Calculated properties

Within r2SCAN meta-GGA, SrV2MoO8 (space group No. 12) (ε_biax = -0.75% in the (010) plane) is found to have a calculated bandgap energy of 0.00 eV. Within DFT-LDA, HfPt7 (space group No. 139) is found to have a calculated bandgap energy of 0.00 eV. Within HSE06 hybrid DFT, Zn2GaSn (space group Pmma) is found to have a calculated bandgap energy of 0.00 eV. Within HSE06 hybrid DFT, Hf4GaC2Te (space group P-6m2) is found to have a calculated bandgap energy of 0.00 eV. Within SCAN, LiNbO3-type ZnGeO3 (space group R3c) is found to have a calculated bandgap energy of 2.29 eV. Within PBEsol+D3(BJ), AgCu2I4 (space group P-42m) (+2% biaxial strain in the (110) plane) is found to have a calculated bandgap energy of 0.00 eV. Ba2SrZr2PbO9 (space group No. 164) was studied in HSE06 hybrid DFT, where its calculated bandgap energy equals 4.67 eV. NaCl-type GaAs was studied in SG4, where its calculated bandgap energy equals 0.00 eV. Experimentally, GaAs (F-43m) has a band gap of 1.43 eV (bulk).